Calculated properties

1. β-Si3N4(10-10) surface terminated with 4.5 NH2 and 4.5 NH per nm², gain peak (mostly the twist of NH2 bonded to Hf and Si) in the infrared difference spectrum (after less before, reacting groups only, field normal to the surface, 20 cm-1 line width) of the step N-H* + Hf(NMe2)4 → N-Hf(NMe2)3* + HNMe2, 1.3 nm² cell: r2SCAN+rVV10 (remark: not checked against measurements; the product may have lower forms) IR intensity gain per cell, expressed as a single line of equal peak height 24 km/mol
2. adsorbate-free Ru(0001), gain peak (mostly the symmetric C-H stretch of CH3 bonded to N) in the infrared difference spectrum (after less before, reacting groups only, field normal to the surface, 20 cm-1 line width) of the step Ti(NMe2)4 → Ti(NMe2)3* + NMe2*, 1.0 nm² cell: r2SCAN+rVV10 (remark: not checked against measurements; the product may have lower forms) IR intensity gain per cell, expressed as a single line of equal peak height 84 km/mol
3. OH-terminated α-cristobalite SiO2(101) with 4.9 single Si-OH groups per nm², gain peak (mostly the antisymmetric N-C stretch of CH3 bonded to N) in the infrared difference spectrum (after less before, reacting groups only, field normal to the surface, 20 cm-1 line width) of the step Zn-O-H* + Hf(NMe2)4 → Zn-O-Hf(NMe2)3* + HNMe2 (earlier: ZnMe2 binds at O-H and loses Me as CH4, then H2O replaces the grafted group's Me with OH, releasing CH4), 1.6 nm² cell: r2SCAN+rVV10 (remark: not checked against measurements; the product may have lower forms) IR intensity gain per cell, expressed as a single line of equal peak height 62 km/mol
4. adsorbate-free Mo(110), gain peak (mostly the antisymmetric stretch of H bonded to Mo and Si) in the infrared difference spectrum (after less before, reacting groups only, field normal to the surface, 20 cm-1 line width) of the step SiH4 → SiH3* + H*, 1.1 nm² cell: r2SCAN+rVV10 (remark: not checked against measurements; the product may have lower forms) IR intensity gain per cell, expressed as a single line of equal peak height 3.0 km/mol